Calculated properties

Formula; Theory; Remark; Result
single Ru adatom on a 1-ML pseudomorphic Rh overlayer on Ir(111); r²SCAN+rVV10; the added element's arrangement is assumed; "shortest distance to an Rh atom at the transition state of the lowest-barrier hop 2.39 Å; height above the topmost atom of the clean surface at the saddle point of the lowest-barrier hop 1.91 Å; q_Bader(TS), lowest-barrier hop 0.25 e; abs(m_s) of the adatom from Hirshfeld partitioning, saddle point of the lowest-barrier hop 2.62 μB"
one Mo atom adsorbed on the Rh(111) slab with an applied equibiaxial tensile strain of 3%; DFT-PBEsol; -; "shortest adatom–Rh bond length at the global-minimum site 2.28 Å; z_ad − z_top(clean) at the lowest-energy site 1.46 Å; Bader charge at the lowest-energy site 0.73 e; absolute Hirshfeld spin moment of the adatom at its most stable site 0.00 μB; relative energy of the hcp site with respect to the fcc site -0.177 eV"